clean Cu(111), reaction C4H10O3P* + H2O → BuPO3H2 + OH* at a full inhibitor layer of butylphosphonic acid (bound by BuPO3H2 → PC4H10O3* + ½ H2; 5.4 per nm²), 1.48 nm² supercell by r2SCAN+rVV10 (remark: this method missed its lab check on layers' densities and losses; other bonds change too) → transition-state energy referenced to the reactants at infinite separation 0.55 eV, energy of the adsorbed products relative to the separated reactants 0.10 eV, E(separated products) − E(separated reactants) 1.71 eV, desorption energy E$_{des}$ of the gas-phase product 1.61 eV